First-principles data

[ωB97M-V/SMD//B3LYP-D4] aqueous cleavage of the Si-P bond of SiF3-PH2 (a cluster model of phosphorus-doped silicon) by HF, extra explicit waters: 3, etchant: 1 M, mechanism: associative (remark: this method missed its lab check): electronic part (gas phase) of the Gibbs activation barrier at 25 °C = 31.2 kJ/mol, continuum solvation contribution to the Gibbs energy of activation at 25 °C = -40.5 kJ/mol, ZPE correction to the activation free energy at 25 °C = -2.5 kJ/mol, thermal enthalpy contribution to the Gibbs free energy of activation at 25 °C = 0.5 kJ/mol, entropy correction (-TΔS) to the Gibbs activation energy at 25 °C = 49.5 kJ/mol
[ωB97M-V/SMD//B3LYP-D4] aqueous-phase hydrolysis of the Si-O linkage by water in the Si(OH)F2-OSiH3 cluster representing SiO2, extra explicit H2O: 6, medium: pure water, mechanism: associative (remark: this method missed its lab check): electronic part (gas phase) of the Gibbs activation barrier at 25 °C = -13.4 kJ/mol, continuum solvation contribution to the Gibbs energy of activation at 25 °C = -10.8 kJ/mol, ZPE correction to the activation free energy at 25 °C = 6.2 kJ/mol, thermal enthalpy contribution to the Gibbs free energy of activation at 25 °C = -2.6 kJ/mol, entropy correction (-TΔS) to the Gibbs activation energy at 25 °C = 53.6 kJ/mol
[ωB97M-V/SMD//B3LYP-D4] the aqueous cleavage of the Si-O bond of Si(OH)2F-OSi(OH)3 (a cluster model of SiO2) by F⁻, 4 further explicit waters, etchant at 1 mol/L, associative path (remark: this method missed its lab check): electronic part (gas phase) of the Gibbs activation barrier at 25 °C = 49.6 kJ/mol, continuum solvation contribution to the Gibbs energy of activation at 25 °C = 17.3 kJ/mol, ZPE correction to the activation free energy at 25 °C = -5.9 kJ/mol, thermal enthalpy contribution to the Gibbs free energy of activation at 25 °C = -1.4 kJ/mol, entropy correction (-TΔS) to the Gibbs activation energy at 25 °C = 2.4 kJ/mol
[ωB97M-V/SMD//B3LYP-D4] SiH3-SiH3 silicon cluster model with its Si-Si bond oxidized by H2SO5 in aqueous solution, 3 extra waters included explicitly, relative to the preassociated etchant at 1 M, single-step oxidation path (remark: this method missed its lab check): electronic part (gas phase) of the Gibbs activation barrier at 25 °C = 196.4 kJ/mol, continuum solvation contribution to the Gibbs energy of activation at 25 °C = -102.7 kJ/mol, ZPE correction to the activation free energy at 25 °C = -5.4 kJ/mol, thermal enthalpy contribution to the Gibbs free energy of activation at 25 °C = 0.5 kJ/mol, entropy correction (-TΔS) to the Gibbs activation energy at 25 °C = 46.3 kJ/mol
[ωB97M-V/SMD//B3LYP-D4] H2SO4-facilitated water attack on cluster-modeled SiO2 (Si(OSiH3)3-OH) with Si-O bond rupture in an aqueous medium, 3 additional explicit water molecules, 1 M preassociated etchant, associative pathway (remark: this method missed its lab check): electronic part (gas phase) of the Gibbs activation barrier at 25 °C = -36.0 kJ/mol, continuum solvation contribution to the Gibbs energy of activation at 25 °C = 43.5 kJ/mol, ZPE correction to the activation free energy at 25 °C = 7.6 kJ/mol, thermal enthalpy contribution to the Gibbs free energy of activation at 25 °C = 0.9 kJ/mol, entropy correction (-TΔS) to the Gibbs activation energy at 25 °C = 56.8 kJ/mol
[ωB97M-V/SMD//B3LYP-D4] the aqueous cleavage of the Si-Ge bond of Si(GeH3)2(OH)-GeH3 (a cluster model of SiGe) by OH⁻ with N(CH3)4⁺, 3 further explicit waters, etchant at 1 mol/L, its parts already together, associative path (remark: this method missed its lab check; ωB97M-V's barriers for Ge and SiGe are far above those from measured etch rates): electronic part (gas phase) of the Gibbs activation barrier at 25 °C = 14.6 kJ/mol, continuum solvation contribution to the Gibbs energy of activation at 25 °C = 39.4 kJ/mol, ZPE correction to the activation free energy at 25 °C = -3.0 kJ/mol, thermal enthalpy contribution to the Gibbs free energy of activation at 25 °C = -4.9 kJ/mol, entropy correction (-TΔS) to the Gibbs activation energy at 25 °C = 10.0 kJ/mol
[ωB97M-V/SMD//B3LYP-D4] aqueous oxidation of the Ge-Si bond of Ge(OH)2-Si on an edge of a ten-atom cage cut from silicon and capped with H, as on a (100) face, with Si elsewhere (a cluster model of SiGe) by H2O2, microsolvated by 3 additional H2O, c(etchant) = 1 mol/L, oxidation in multiple steps (remark: this method missed its lab check; ωB97M-V's barriers for Ge and SiGe are far above those from measured etch rates): electronic part (gas phase) of the Gibbs activation barrier at 25 °C = -48.4 kJ/mol, continuum solvation contribution to the Gibbs energy of activation at 25 °C = 77.4 kJ/mol, ZPE correction to the activation free energy at 25 °C = 0.4 kJ/mol, thermal enthalpy contribution to the Gibbs free energy of activation at 25 °C = 0.2 kJ/mol, entropy correction (-TΔS) to the Gibbs activation energy at 25 °C = 55.0 kJ/mol
[ωB97M-V/SMD//B3LYP-D4] cleavage of Si(SiH3)(OH)2-H at the Si-H bond by F⁻ in the presence of NH4⁺ in aqueous solution, as a model of silicon, 3 additional explicit water molecules, 1 M preassociated etchant, associative pathway (remark: this method missed its lab check): electronic part (gas phase) of the Gibbs activation barrier at 25 °C = -28.6 kJ/mol, continuum solvation contribution to the Gibbs energy of activation at 25 °C = 42.7 kJ/mol, ZPE correction to the activation free energy at 25 °C = -4.2 kJ/mol, thermal enthalpy contribution to the Gibbs free energy of activation at 25 °C = -1.3 kJ/mol, entropy correction (-TΔS) to the Gibbs activation energy at 25 °C = 55.5 kJ/mol
[ωB97M-V/SMD//B3LYP-D4] aqueous cleavage of the Si-H bond of SiH2(CH3)-H (a cluster model of hydrogen-rich SiC or SiCO) by water, 3 additional explicit water molecules, pure water, direct pathway without an adduct (remark: this method missed its lab check): electronic part (gas phase) of the Gibbs activation barrier at 25 °C = 134.6 kJ/mol, continuum solvation contribution to the Gibbs energy of activation at 25 °C = -30.0 kJ/mol, ZPE correction to the activation free energy at 25 °C = -5.9 kJ/mol, thermal enthalpy contribution to the Gibbs free energy of activation at 25 °C = -4.1 kJ/mol, entropy correction (-TΔS) to the Gibbs activation energy at 25 °C = 44.1 kJ/mol
[ωB97M-V/SMD//B3LYP-D4] aqueous-phase reaction of OH⁻ with SiH(SiH3)2-SiH3 (Si cluster model) that breaks the Si-Si bond, extra explicit waters: 6, etchant: 1 M, mechanism: associative (remark: this method missed its lab check): electronic part (gas phase) of the Gibbs activation barrier at 25 °C = -47.5 kJ/mol, continuum solvation contribution to the Gibbs energy of activation at 25 °C = 46.9 kJ/mol, ZPE correction to the activation free energy at 25 °C = 9.4 kJ/mol, thermal enthalpy contribution to the Gibbs free energy of activation at 25 °C = 2.4 kJ/mol, entropy correction (-TΔS) to the Gibbs activation energy at 25 °C = 48.1 kJ/mol
[ωB97M-V/SMD//B3LYP-D4] aqueous reaction of H2O2 with Ge(OH)2F-GeH3 (a model cluster for germanium) that oxidizes the Ge–Ge bond, microsolvated by 3 additional H2O, c(etchant) = 1 mol/L, oxidation in multiple steps (remark: this method missed its lab check; ωB97M-V's barriers for Ge and SiGe are far above those from measured etch rates): electronic part (gas phase) of the Gibbs activation barrier at 25 °C = -47.4 kJ/mol, continuum solvation contribution to the Gibbs energy of activation at 25 °C = 98.6 kJ/mol, ZPE correction to the activation free energy at 25 °C = 5.8 kJ/mol, thermal enthalpy contribution to the Gibbs free energy of activation at 25 °C = -4.0 kJ/mol, entropy correction (-TΔS) to the Gibbs activation energy at 25 °C = 62.7 kJ/mol
[ωB97M-V/SMD//B3LYP-D4] H2O2/NH3 oxidation of the Ge-Ge bond in GeH(OH)2-GeH3, a cluster model of germanium, in water, 3 additional explicit water molecules, 1 M preassociated etchant, stepwise oxidation (remark: this method missed its lab check; ωB97M-V's barriers for Ge and SiGe are far above those from measured etch rates): electronic part (gas phase) of the Gibbs activation barrier at 25 °C = 1.9 kJ/mol, continuum solvation contribution to the Gibbs energy of activation at 25 °C = 36.1 kJ/mol, ZPE correction to the activation free energy at 25 °C = 10.2 kJ/mol, thermal enthalpy contribution to the Gibbs free energy of activation at 25 °C = -3.5 kJ/mol, entropy correction (-TΔS) to the Gibbs activation energy at 25 °C = 64.8 kJ/mol
[ωB97M-V/SMD//B3LYP-D4] the aqueous cleavage of the Si-O bond of Si(CH3)(OH)2-OSiH3 (a cluster model of a low-k organosilicate) by HF, no further explicit waters, etchant at 1 mol/L, associative path (remark: this method missed its lab check): electronic part (gas phase) of the Gibbs activation barrier at 25 °C = 65.8 kJ/mol, continuum solvation contribution to the Gibbs energy of activation at 25 °C = -11.7 kJ/mol, ZPE correction to the activation free energy at 25 °C = 10.5 kJ/mol, thermal enthalpy contribution to the Gibbs free energy of activation at 25 °C = -3.8 kJ/mol, entropy correction (-TΔS) to the Gibbs activation energy at 25 °C = 35.8 kJ/mol
[ωB97M-V/SMD//B3LYP-D4] SiHF2-SiH3 + OH⁻ + N(CH3)4⁺ (aqueous Si–Si cleavage, Si cluster model), 3 additional explicit water molecules, 1 M preassociated etchant, associative pathway (remark: this method missed its lab check): electronic part (gas phase) of the Gibbs activation barrier at 25 °C = 39.8 kJ/mol, continuum solvation contribution to the Gibbs energy of activation at 25 °C = 25.2 kJ/mol, ZPE correction to the activation free energy at 25 °C = -9.1 kJ/mol, thermal enthalpy contribution to the Gibbs free energy of activation at 25 °C = 2.0 kJ/mol, entropy correction (-TΔS) to the Gibbs activation energy at 25 °C = -6.5 kJ/mol